Simulation summary

Task: estimate the DFT-r2SCAN result for Fr$_{2}$AgAsCl$_{6}$ (Fm-3m) (+1.2% (001) biaxial strain).
Answer: low-frequency dielectric constant 19

Task: estimate the DFT-r2SCAN result for Zn$_{2}$PN$_{3}$ (Cmc2$_{1}$) (ε$_{biax}$ = +2% in the (010) plane, all other strains zero).
Answer: low-frequency dielectric constant 11

Q: What does DFT-r2SCAN give for thortveitite (scandium pyrosilicate) (C2/m) (under uniaxial strain of -0.5% in the [001] direction)?
A: The low-frequency dielectric constant is 10.

Q: What does DFT-r2SCAN give for Li$_{2}$ClI (I-42d) (+3% (001) biaxial strain)?
A: The low-frequency dielectric constant is 5.

Task: estimate the DFT-r2SCAN result for CsMg$_{4}$PAs$_{2}$ (P4/mmm) (-1% (100) biaxial strain).
Answer: low-frequency dielectric constant 12

Q: What does DFT-PBEsol give for monoclinic Bi2ScYO8 (P2, no. 3) (remark: doubtful)?
A: The low-frequency dielectric constant is 26.

Task: estimate the DFT-PBEsol result for SrThF6 (Fm-3m).
Answer: low-frequency dielectric constant 5

Task: estimate the DFT-PBEsol result for Mg$_{2}$Cd$_{4}$ZnS$_{7}$ (R3m).
Answer: low-frequency dielectric constant 9